{"formula": "NiPd2Te2", "sg": "Ibam", "case": "r2SCAN structure, axes c < a < b", "xc": "DFT (r2SCAN)", "ballistic-limit conductance per cross-sectional area, current crossing the (001) plane [×10¹⁵ S/m²]": 0.419, "ballistic-limit conductance per cross-sectional area, current crossing the (100) plane [×10¹⁵ S/m²]": 0.415, "ballistic-limit conductance per cross-sectional area, current crossing the (010) plane [×10¹⁵ S/m²]": 0.432, "ballistic-limit conductance per cross-sectional area, current crossing the (110) plane [×10¹⁵ S/m²]": 0.438, "ballistic-limit conductance per cross-sectional area, current crossing the (101) plane [×10¹⁵ S/m²]": 0.417, "ballistic-limit conductance per cross-sectional area, current crossing the (011) plane [×10¹⁵ S/m²]": 0.426}
{"formula": "the reaction MoO2(C2H5)Cl* + H* → MoO2Cl* + C2H6* on Mo(110)", "xc": "harmonic transition-state theory on r²SCAN+rVV10//rev-vdW-DF2", "remark": "the same calculation in rev-vdW-DF2 missed its lab check on barriers; further bonds break past the saddle", "lg(kf/s⁻¹) at 200 °C, site-normalised, unit coverages": -1.7, "lg(kf/s⁻¹) at 300 °C, site-normalised, unit coverages": 1.1, "lg(kf/s⁻¹) at 400 °C, site-normalised, unit coverages": 3.0, "300 °C reverse rate constant per site at unit coverages, log10(k/s⁻¹)": 4.7}
{"formula": "complex of one oxygen vacancy and 2 hydrogen atoms near the a-Al2O3/a-InGaZn4O7 interface", "case": "6.4 Å into the amorphous InGaZn4O7 from interface 1", "xc": "DFT (r2SCAN)", "remark": "one site in one model; the passivant doesn't stay bonded at the defect; this method missed its lab check", "O–H bond length in charge state +4 [angstrom]": 0.994, "ν̃_harm(O-H), charge state +4 [cm⁻¹]": 3159, "anharmonic O-H stretch vibration wavenumber, q = +4 [cm⁻¹]": 2795, "harmonic ν̃(O–D) for defect charge +4 [cm⁻¹]": 2299, "anharmonically corrected O-D stretch wavenumber for charge state +4 [cm⁻¹]": 2111}
{"formula": "CH3CH(CH3)CH(CH3)CH3 adsorbate on Ru(0001)", "xc": "rev-vdW-DF2", "remark": "this method missed its lab check on binding energies", "harmonic free energy of adsorption at 10 Pa and 200 °C [eV]": 0.44, "harmonic free energy of adsorption at 10 Pa and 300 °C [eV]": 0.68, "harmonic free energy of adsorption at 10 Pa and 400 °C [eV]": 0.92}
{"formula": "a-InGaZnO (In:Ga:Zn = 3:1:1)", "case": "In atom (with a share of the trapped electrons; neighbours O at 2.10, 2.16, 2.27 and 2.47 Å; nearest metal Zn at 2.61 Å; 3.24 Å from the defect) at interstitial H (charge -1; as a hydroxyl; nearest metals In at 2.7 Å, In at 2.8 Å, In at 2.9 Å, In at 3.0 Å and Zn at 3.1 Å)", "xc": "HSE06 ΔSCF on r²SCAN geometries", "remark": "not checked against measurements; a learned potential made the glass; metals trap two of the electrons, and in HSE06 such forms are almost never as stable as charge +1; includes a lasting rearrangement of the glass; without the cell's charged background, about 0.2 eV higher per unit of positive charge", "ΔEB(In 3d) with respect to the pristine-film In average [eV]": -0.50}
{"formula": "amorphous InGaZnO4 quenched at 3 K/ps", "case": "O atom (bonded to 2 In and 1 Ga; 2.92 Å from the defect) at an O vacancy holding one H (charge -1; as H on metal; the missing O was bonded to 2 In and 1 Ga; nearest metals Ga at 1.5 Å, In at 1.8 Å, In at 2.3 Å, Zn at 3.1 Å and Zn at 3.2 Å)", "xc": "DFT (r2SCAN)", "remark": "not checked against measurements; a learned potential made the glass; it may ionize in a larger cell; metals trap two of the electrons, and in HSE06 such forms are almost never as stable as charge +1; without the cell's charged background, about 0.2 eV higher per unit of positive charge; with the core hole its sign may differ", "initial-state chemical shift of the O 1s binding energy from its mean in the defect-free film [eV]": -0.23, "initial-state ΔBE(O 1s) vs. the same atom without the defect [eV]": -0.27}
{"formula": "gaseous AlMe2(NSi2H6)", "case": "name: (disilylamido)dimethylaluminium", "xc": "ωB97X-D3(BJ)", "center–ligand internuclear distance R(Al–C) [angstrom]": 1.949, "Al–N distance [angstrom]": 1.800, "carbon–aluminum–carbon angle [degrees]": 125, "smallest angle subtended at aluminum by its carbon and nitrogen neighbours [degrees]": 115, "∠(C–Al–N)_max [degrees]": 120}
{"formula": "AlN", "sg": "P63mc", "case": "ordered substitutional alloy with B occupying 1/6 of the Al sites, wurtzite structure, neutral Al5BN6 cell of symmetry P31m, in tension along [0001], other stresses relaxed", "xc": "DFT (r2SCAN)", "remark": "past the peak, where the crystal may have given way", "bond distance r_B–N (bond with the largest elongation, ε_tensile = 9.1%) [angstrom]": 2.016}
{"formula": "aqueous cleavage of the Si-O bond of Si(CH2SiH3)(OH)2-OSiH3 (a cluster model of a low-k film or a silane's monolayer) by HF with H3O⁺", "case": "3 further explicit waters, etchant at 1 mol/L, its parts already together, associative path", "xc": "LC-ωPBE-D3(BJ)/SMD//B3LYP-D4", "remark": "this method missed its lab check; the change with temperature is unreliable", "per-bond log10 TST rate (rate in s⁻¹) for 1 M preassociated etchant at T = 80 °C": -0.1}
{"formula": "AlSb", "sg": "F-43m", "case": "antiphase boundary with (110) as its boundary plane, with 10×10²⁰ free electrons per cm³", "xc": "LDA on r²SCAN geometries", "remark": "not checked against measurements", "fault energy per unit area [mJ/m²]": 384}
{"formula": "V_O in amorphous In-Ga-Zn-O (In:Ga:Zn = 1:2:1 at. ratio)", "case": "mean over sites", "xc": "r²SCAN + transition-state theory", "remark": "a learned potential made the glass; not checked against measurements", "log10 of the vacancy hop rate (s⁻¹), lowest-barrier hop, charge state +2, 100 °C": 5.4, "log10 of the vacancy hop rate (s⁻¹), lowest-barrier hop, charge state +2, 250 °C": 7.5, "log10 of the vacancy hop rate (s⁻¹), lowest-barrier hop, charge state +2, 400 °C": 8.7}
{"formula": "bare monoclinic HfO2(-111)", "case": "surface Hf atom (bonded to 6 O, and to S of the adsorbate; 1.1 Å below the adsorbate-free surface's top heavy atom) beside intact adsorbed H2S, coverage 0.76 per nm²", "xc": "r²SCAN on r²SCAN+rVV10 geometries", "remark": "at best metastable, as a reacted form is lower", "Bader effective charge of hafnium in the ground state [e]": 2.62, "Q_Bader of Hf (final state, incl. core-hole charge) [e]": 2.72}
{"formula": "Pd2Si", "sg": "P-62m", "case": "freestanding 0.9 nm (0001) film, 5 atomic layers, both faces Pd/Si-terminated and cut 1.75 Å above the next Pd/Si layer, 300 K, current along [11-20]", "xc": "DFT (r2SCAN)", "remark": "not checked against measurements", "width-normalized ballistic conductance [G₀/nm]": 3.69, "ballistic conductance per unit area [×10¹⁵ S/m²]": 0.320, "ballistic conductance per unit area relative to bulk": 0.894, "relative conductivity σ/σ_bulk (constant-τ approximation, same τ for both)": 0.860}
{"formula": "amorphous SiO2 with 4.1 OH per nm²", "case": "reaction O-[C3H9Si]* + RuCp2 → O-Ru(C5H5)* + [C3H9Si]C5H5 (RuCp2 = bis(cyclopentadienyl)ruthenium) at a full inhibitor layer of (dimethylamino)trimethylsilane (bound by SiMe3(NMe2) + H* → SiC3H9* + C2H7N; 2.8 per nm²), less one molecule per cell,, 1.45 nm² cell, gas at 10 Pa", "xc": "transition-state theory on HSE06-D3(BJ)//r²SCAN+rVV10", "remark": "not checked against measurements; a higher saddle may lie on the way; an unconfirmed saddle; one patch of a glass that a learned potential made; the slab has a lower form; with estimated vibrations", "log10 of the net turnover frequency in s⁻¹ at 150 °C, neglecting competing reactions": -43.5, "log10 of the net turnover frequency in s⁻¹ at 250 °C, neglecting competing reactions": -35.3, "log10 of the net turnover frequency in s⁻¹ at 350 °C, neglecting competing reactions": -29.8}
{"formula": "beta-Si3N4", "case": "O in an interstitial position paired with substitutional C on the N site, charge 0, spin 1/2, on the N site with 3 Si at a mean 1.74 Å, about Cs symmetry, nucleus: C with 1 O at 1.37 Å and 3 Si at 1.85 to 1.89 Å, part of the defect, 1.37 Å from the atom with the most spin", "xc": "hybrid DFT (HSE06)", "¹³C hyperfine tensor eigenvalue with the smallest absolute value [MHz]": 5.72, "¹³C hyperfine principal value A2 (intermediate in magnitude) [MHz]": -31.1, "¹³C hyperfine principal value Azz (largest in magnitude) [MHz]": -36.9, "part of the ¹³C hyperfine constant a_iso due to core-electron spin polarization [MHz]": -12.8}
{"formula": "4H-SiC(0001), with one OH on each top Si atom", "case": "reaction O-H* + RuO4 → O-RuO3(OH)*, 0.98 nm² cell", "xc": "r²SCAN+rVV10", "remark": "not checked against measurements; on the hexagonally stacked one of this polytype's two terraces; the path was followed in a higher electronic state", "reaction energy from the separated reactants to the adsorbed products [eV]": 0.75}
{"formula": "Mo5Si3 (101) surface", "sg": "I4/mcm", "case": "outer planes as cut: Si/Mo/Mo/Si at depths of 0.0/0.4/1.1/1.5 Å, axes: 9.7 × 9.7 × 4.9 Å", "xc": "rev-vdW-DF2", "remark": "not checked against measurements", "work function φ [eV]": 4.6}
{"formula": "Nb substituting for Se in free-standing monolayer 2H-WSe2", "xc": "dielectric-dependent range-separated hybrid r²SCAN", "stable charge state at midgap Fermi level [e]": 0.00, "highest stable charge state [e]": 1, "most negative stable charge state [e]": -1}
{"formula": "bond scission of adsorbed W(OH) that gives WO* and H* on tungsten (110)", "xc": "RPBE//rev-vdW-DF2", "activation barrier relative to the adsorbed reactant [eV]": 1.18}
{"formula": "single gas-phase pair of neutral Se and Rh atoms", "case": "lowest electronic state found, classical scattering by the repulsive part of the potential, by centre-of-mass energy", "xc": "scalar-relativistic CCSD(T)", "remark": "not checked against measurements", "momentum-transfer cross section at 100 eV [Å²]": 4.41, "momentum-transfer cross section at 300 eV [Å²]": 2.90, "momentum-transfer cross section at 1000 eV [Å²]": 1.59, "momentum-transfer cross section at 3000 eV [Å²]": 0.837}
{"formula": "a-InGaZnO (In:Ga:Zn = 1:3:6)", "case": "O atom (of a hydroxyl; neighbours Zn at 2.02 Å (which has 4 O), In at 2.20 Å (6 O), In at 2.26 Å (6 O); H at 1.002 Å; 1.0 Å from the defect) at interstitial H (charge -1; as a hydroxyl; nearest metals Zn at 2.4 Å, Zn at 2.7 Å, In at 2.7 Å, In at 2.7 Å and In at 2.8 Å)", "xc": "LAK on r²SCAN geometries", "remark": "such values missed their lab check; a learned potential made the glass; metals trap two of the electrons, and in HSE06 such forms are almost never as stable as charge +1; includes a lasting rearrangement of the glass; the sign means little, as η is near 1", "nuclear quadrupole coupling constant C_Q of ¹⁷O [MHz]": -4.51, "asymmetry parameter η of the electric field gradient tensor": 0.77}
{"formula": "amorphous In-Ga-Zn oxide (In:Ga:Zn = 5:1:6)", "case": "Zn atom (bonded to 4 O; 2.94 Å from the defect) at interstitial H (charge -1; as a hydroxyl; nearest metals Zn at 2.4 Å, Zn at 2.5 Å, In at 2.5 Å, Zn at 2.5 Å and In at 2.9 Å)", "xc": "HSE06 on r²SCAN geometries", "remark": "such values missed their lab check; a learned potential made the glass; metals trap two of the electrons, and in HSE06 such forms are almost never as stable as charge +1; includes a lasting rearrangement of the glass", "⁶⁷Zn quadrupolar coupling constant C_Q [MHz]": 23.7}
{"formula": "(210) surface of antipolar orthorhombic (Pbca) Hf0.5Zr0.5O2", "case": "long axis a, with water at a chemical potential of -1.0 eV from a free molecule's energy at 0 K, lowest termination found", "xc": "r²SCAN+rVV10", "remark": "not checked against measurements", "surface energy [J/m²]": 1.97, "water coverage [H2O per nm²]": 0}
{"formula": "initially clean bixbyite In2O3(111) after adsorption of 6.8 HBr/nm²", "case": "removal of one surface atom as InBr3(g), 1.78 nm² cell", "xc": "rev-vdW-DF2//r²SCAN+rVV10", "remark": "not checked against measurements; a rebuilt layer, which a real surface needn't reach; an upper bound", "ΔE_removal at the most favorable site found, with any ligands drawn from the surface [eV]": 1.69}